crystal	symmetry	system	theory	result
Y3ScCu4	Im-3m	Sr_Sc, 1/4 substitution	MACE-MPA-0 (machine-learned potential)	energy of substitution 0.5 eV
NbWC2 (110) surface	P4/mmm	d_slab = 8.8 Å	GGA-PBEsol	D(E) averaged from about 0.2 eV below to about 0.2 eV above E_F 0.529 states/eV per atom